Crystal  Space group  System  Method  Remark  Vacuum work function [eV]
Ti₃MoC₄  C2/m, #12  (010) face, 4.6 Å thin film  DFT-r2SCAN  -  4.07
Pu₂Pt₂In  P4/mbm, #127  (100) face, 7.6 Å thin film  optB86b-vdW  not the ground state  3.33
TaIr5  Cmmm  (100) surface, 5.8 Å film  MS0  -  5.16
VWRu  -  thin film exposing the (100) face, ~8 Å thick, outermost Ru replaced by Fe  DFT (LDA)  -  3.62